{"compound": "MnSO₄", "space_group": "F4̄3m, #216", "method": "r²SCAN+U", "largest on-site spin moment (sphere-integrated) [Bohr magnetons]": 4.10, "experimental value": "MnSO4 (orthorhombic, Cmcm): ordered moment = 4.8 μB (for Mn, 4.2 K)"}
{"compound": "Ba₃Lu₂TcO₉", "space_group": "P3̄m1, #164", "method": "DFT (r2SCAN)", "Ba 5p PDOS per atom integrated over occupied states": 5.9, "Ba 5p-band center vs. EF (occupied states) [eV]": -12.10, "Lu 5d PDOS per atom integrated over occupied states": 1.3, "Lu 5d-band center vs. EF (occupied states) [eV]": -3.32, "Lu 4f PDOS per atom integrated over occupied states": 14, "Lu 4f-band center vs. EF (occupied states) [eV]": -2.43}
{"compound": "FrAuH₂", "space_group": "R3̄m, #166", "method": "r²SCAN+rVV10 shifted to the HSE06 gap", "index of refraction at 589 nm for light polarized perpendicular to the c-axis": 2.06, "real part of the refractive index for E ∥ c at 589 nm": 2.10}
{"compound": "Ba₂ErInS₅", "space_group": "Cmc2₁, #36", "method": "r²SCAN+rVV10", "S 3p PDOS per atom integrated over occupied states": 5.0, "centre of gravity of the occupied S 3p states with respect to the top of the valence band [eV]": -1.52}